DFT results

| compound | case | theory | remark | log10 of the rate of crossing the barrier in s⁻¹ (from the gas at 1 Torr, per free site, 300 °C) | log10 of the rate of crossing the barrier in s⁻¹ (from the gas at 1 Torr, per free site, 400 °C) | log10 of the rate constant of crossing the barrier in s⁻¹ (from the adsorbed state, 100 °C) | log10 of the rate constant of crossing the barrier in s⁻¹ (from the adsorbed state, 200 °C) | log10 of the rate constant of crossing the barrier in s⁻¹ (from the adsorbed state, 300 °C) | log10 of the rate constant of crossing the barrier in s⁻¹ (from the adsorbed state, 400 °C) |
|---|---|---|---|---|---|---|---|---|---|
| (101) surface of α-cristobalite SiO2 with 4.9 Q³ silanols per nm² | reaction Sn-O-H* + TiCl4 → Sn-O-TiCl3* + HCl (next cycle's ligand exchange; following O-H* + SnCl4 → O-SnCl3* + HCl and then O-SnCl3* + H2O → O-SnCl2(OH)* + HCl and then O-SnCl2(OH)* + H2O → O-SnCl(OH)2* + HCl and then O-SnCl(OH)2* + H2O → O-Sn(OH)3* + HCl; the grafted Sn is bonded to one O and one OH of the surface), 1.63 nm² cell | transition-state theory on RPBE//r2SCAN+rVV10 | r2SCAN+rVV10 missed its lab check on barriers; a lower path may exist; the starting surface has a lower form | -3.9 | -3.2 | 4.4 | 6.2 | 7.4 | 8.2 |